Calculated properties

formula; space group; method; result
MoV₃; Cmcm; EV93; density of electronic states g(E) within roughly 0.2 eV on either side of the Fermi level 1.342 states/eV per atom
Al₂Ga₂S₂Se₃; Cm; PBEsol; E_form -0.67 eV atom⁻¹